Simulation summary

Calculations on MgZn4SeTe4 in Imm2 with LDA yield an effective mass of electrons of 0.10 m_e.
Calculations on ordered InBr₀.₆I₀.₄ in C2/m with r²SCAN yield a relative permittivity ε_r (electronic contribution, averaged over directions) of 6.027 and a long-wavelength refractive index n_∞ averaged over polarisation directions of 2.455.
Calculations on AlAgRu₄Mo₂ in R3̄m with HSE06 yield a formation energy from the elements of -0.1 eV per atom.
Calculations on PtMoW₂ in P4/mmm with HSE06 (remark: doubtful) yield a mean Fermi speed of 6.383 10⁵ m/s.
Calculations on BaZnBiBr in R-3m with PET-OMAD-S (machine-learned potential) yield a lowest zone-center optical phonon frequency (negative if imaginary) of 21.71 cm-1.
With HSE06, we obtain for MgCaRb₂Sb₂ in P4̄m2 a calculated electronic band gap of 1.8 eV.
With HSE12s, we obtain for VYSe₄ in I4₁/a a calculated electronic band gap of 1.0 eV.
With r²SCAN, we obtain for rock-salt tin(II) telluride in Fm3̄m a Hill shear modulus of 30.75 GPa, a Hill-averaged Young's modulus of 74.87 GPa, an elastic modulus C11 of 126.9 GPa, an elastic modulus C12 of 2.76 GPa, an elastic modulus C44 of 18.42 GPa and a Poisson's ratio from the Hill-averaged bulk and shear moduli of 0.217. Measurements on SnTe (Fm-3m) find a shear modulus of 19.7 GPa (ultrasonic pulse echo), a Young's modulus of 51.2 GPa (ultrasonic pulse echo), a C11 of 109.3 GPa (cubic, 293 K), a C12 of 2.1 GPa (cubic, 293 K), a C44 of 11.72 GPa (298 K) and a Poisson's ratio of 0.3 (ultrasonic pulse echo).